Simulation summary

| Crystal | Space group | Theory | Result |
|---|---|---|---|
| CaPt2Si3 | C2/m | r2SCAN meta-GGA | unscreened plasma energy of free electrons 3.57 eV; least unscreened plasma energy over polarisations 1.59 eV; lowest plasmon 17.96 eV; sunlight absorbed by an opaque piece 43 %; daylight through a 10 nm film 24 %; width of hyperbolic range 0.00 eV |
| tetragonal Al<sub>4</sub>BaGa<sub>3</sub> | P4/mmm | r2SCAN meta-GGA | unscreened plasma energy of free electrons 4.48 eV; least unscreened plasma energy over polarisations 2.23 eV; lowest plasmon 12.81 eV; plasmonic quality −ε1/ε2 at 633 nm 0.10; sunlight absorbed by an opaque piece 35 %; daylight through a 10 nm film 16 % |
| monoclinic Au<sub>2</sub>Cu<sub>5</sub>Pd<sub>5</sub> | C2/m | r2SCAN meta-GGA | unscreened plasma energy of free electrons 5.47 eV; least unscreened plasma energy over polarisations 5.01 eV; plasmonic quality −ε1/ε2 at 633 nm 0.51; sunlight absorbed by an opaque piece 34 %; daylight through a 10 nm film 28 %; width of hyperbolic range 0.00 eV |
| orthorhombic InPd<sub>2</sub>Y<sub>6</sub> | Immm | r2SCAN meta-GGA | unscreened plasma energy of free electrons 1.58 eV; least unscreened plasma energy over polarisations 1.43 eV; lowest plasmon 12.06 eV; plasmonic quality −ε1/ε2 at 633 nm 0.22; sunlight absorbed by an opaque piece 43 %; daylight through a 10 nm film 30 % |
| Mg3Ag4Zn | I4/mmm | r2SCAN meta-GGA | unscreened plasma energy of free electrons 8.25 eV; least unscreened plasma energy over polarisations 8.04 eV; lowest plasmon 8.06 eV; plasmonic quality −ε1/ε2 at 633 nm 0.56; sunlight absorbed by an opaque piece 20 %; daylight through a 10 nm film 25 % |
| rhombohedral Al<sub>4</sub>Co<sub>2</sub>NiPt | R-3m | r2SCAN meta-GGA | unscreened plasma energy of free electrons 5.85 eV; least unscreened plasma energy over polarisations 5.75 eV; lowest plasmon 19.90 eV; sunlight absorbed by an opaque piece 45 %; daylight through a 10 nm film 36 %; width of hyperbolic range 0.00 eV |
| orthorhombic MgPt<sub>3</sub>Sr<sub>3</sub> | Cmcm | r2SCAN meta-GGA | unscreened plasma energy of free electrons 3.23 eV; least unscreened plasma energy over polarisations 2.84 eV; plasmonic quality −ε1/ε2 at 633 nm 0.34; sunlight absorbed by an opaque piece 47 %; daylight through a 10 nm film 48 %; width of hyperbolic range 0.00 eV |
| orthorhombic Au<sub>4</sub>Ba<sub>3</sub>Bi<sub>4</sub> | Immm | r²SCAN+rVV10 | unscreened plasma energy of free electrons 2.17 eV; least unscreened plasma energy over polarisations 1.28 eV; lowest plasmon 10.62 eV; sunlight absorbed by an opaque piece 51 %; daylight through a 10 nm film 28 %; width of hyperbolic range 0.17 eV |
| orthorhombic B<sub>3</sub>CuIr<sub>4</sub> | Pmmm | r2SCAN meta-GGA | unscreened plasma energy of free electrons 5.30 eV; least unscreened plasma energy over polarisations 2.64 eV; sunlight absorbed by an opaque piece 44 %; daylight through a 10 nm film 27 %; width of hyperbolic range 0.00 eV; mean interband ε2 from 800 to 2500 nm 24 |
| YScCu2Ge2 | P-3m1 | r2SCAN meta-GGA | unscreened plasma energy of free electrons 3.01 eV; least unscreened plasma energy over polarisations 2.01 eV; lowest plasmon 15.15 eV; plasmonic quality −ε1/ε2 at 633 nm 0.09; sunlight absorbed by an opaque piece 48 %; daylight through a 10 nm film 31 % |
| Sc2WRu3 | P-3m1 | r2SCAN meta-GGA | unscreened plasma energy of free electrons 3.95 eV; least unscreened plasma energy over polarisations 3.87 eV; lowest plasmon 10.66 eV; sunlight absorbed by an opaque piece 43 %; daylight through a 10 nm film 13 %; width of hyperbolic range 0.00 eV |
| AcIr3Ge2 | P6/mmm | r2SCAN meta-GGA | unscreened plasma energy of free electrons 4.84 eV; least unscreened plasma energy over polarisations 2.94 eV; lowest plasmon 13.99 eV; plasmonic quality −ε1/ε2 at 633 nm 0.13; sunlight absorbed by an opaque piece 40 %; daylight through a 10 nm film 29 % |
| tetragonal Al<sub>2</sub>CGe<sub>2</sub>Y<sub>2</sub> | I4/mmm | r2SCAN meta-GGA | unscreened plasma energy of free electrons 2.63 eV; least unscreened plasma energy over polarisations 2.29 eV; lowest plasmon 15.89 eV; sunlight absorbed by an opaque piece 49 %; daylight through a 10 nm film 21 %; width of hyperbolic range 0.00 eV |
| orthorhombic ordered Hf<sub>0.25</sub>Ti<sub>0.75</sub> | Pmmn | r2SCAN meta-GGA | unscreened plasma energy of free electrons 3.49 eV; least unscreened plasma energy over polarisations 3.39 eV; lowest plasmon 9.48 eV; sunlight absorbed by an opaque piece 40 %; daylight through a 10 nm film 17 %; width of hyperbolic range 0.00 eV |
| cubic K<sub>4</sub>O<sub>12</sub>Pa<sub>3</sub>Sn | Im-3m | r2SCAN meta-GGA | unscreened plasma energy of free electrons 1.30 eV; lowest plasmon 0.78 eV; width of clear window above plasmon 0.81 eV; sunlight absorbed by an opaque piece 89 %; daylight through a 10 nm film 96 %; mean interband ε2 from 800 to 2500 nm 0.83 |
| orthorhombic LiSc<sub>2</sub>Te<sub>3</sub> | Immm | r²SCAN+rVV10 | unscreened plasma energy of free electrons 3.07 eV; least unscreened plasma energy over polarisations 2.41 eV; lowest plasmon 1.18 eV; width of clear window above plasmon 0.07 eV; sunlight absorbed by an opaque piece 68 %; daylight through a 10 nm film 55 % |
| Sc2MgRh4In | R-3m | r2SCAN meta-GGA | unscreened plasma energy of free electrons 4.41 eV; lowest plasmon 12.27 eV; plasmonic quality −ε1/ε2 at 633 nm 0.39; sunlight absorbed by an opaque piece 42 %; daylight through a 10 nm film 33 %; width of hyperbolic range 0.00 eV |
| hexagonal Mo<sub>3</sub>Zr<sub>4</sub> | P6/mmm | r2SCAN meta-GGA | unscreened plasma energy of free electrons 4.26 eV; least unscreened plasma energy over polarisations 3.64 eV; lowest plasmon 10.03 eV; plasmonic quality −ε1/ε2 at 633 nm 0.20; sunlight absorbed by an opaque piece 34 %; daylight through a 10 nm film 14 % |
| tetragonal Au<sub>14</sub>CuPd | P4/mmm | r2SCAN meta-GGA | unscreened plasma energy of free electrons 7.35 eV; plasmonic quality −ε1/ε2 at 633 nm 1.3; sunlight absorbed by an opaque piece 24 %; daylight through a 10 nm film 44 %; width of hyperbolic range 0.00 eV; mean interband ε2 from 800 to 2500 nm 7.2 |
| orthorhombic CCaCo<sub>2</sub>Ge | Cmcm | r2SCAN meta-GGA | unscreened plasma energy of free electrons 3.70 eV; least unscreened plasma energy over polarisations 3.39 eV; lowest plasmon 16.47 eV; sunlight absorbed by an opaque piece 49 %; daylight through a 10 nm film 23 %; width of hyperbolic range 0.00 eV |
| tetragonal Au<sub>6</sub>NiZn | P4/mmm | r2SCAN meta-GGA | unscreened plasma energy of free electrons 6.40 eV; least unscreened plasma energy over polarisations 6.11 eV; plasmonic quality −ε1/ε2 at 633 nm 1.0; sunlight absorbed by an opaque piece 28 %; daylight through a 10 nm film 35 %; width of hyperbolic range 0.00 eV |
| tetragonal AgCuLaSi<sub>2</sub> | I-4m2 | r2SCAN meta-GGA | unscreened plasma energy of free electrons 4.63 eV; lowest plasmon 14.25 eV; interband onset 0.35 eV; sunlight absorbed by an opaque piece 48 %; daylight through a 10 nm film 27 %; width of hyperbolic range 0.00 eV |
| orthorhombic Ga<sub>3</sub>Nb<sub>12</sub>Zn | Pmmm | r2SCAN meta-GGA | unscreened plasma energy of free electrons 3.90 eV; least unscreened plasma energy over polarisations 3.77 eV; lowest plasmon 19.50 eV; plasmonic quality −ε1/ε2 at 633 nm 0.12; sunlight absorbed by an opaque piece 36 %; daylight through a 10 nm film 18 % |
| cubic BiIn<sub>7</sub> | Fm-3m | r2SCAN meta-GGA | unscreened plasma energy of free electrons 6.94 eV; lowest plasmon 11.25 eV; plasmonic quality −ε1/ε2 at 633 nm 1.6; sunlight absorbed by an opaque piece 14 %; daylight through a 10 nm film 13 %; mean interband ε2 from 800 to 2500 nm 88 |